DFT results

crystal	symmetry	theory	D_calc [g/cm3]	formation energy with respect to competing phases [meV/atom]	E_coh per atom [eV/atom]
BaSb2O(BO3)2	No. 176	r2SCAN+rVV10	5.19	80	5.62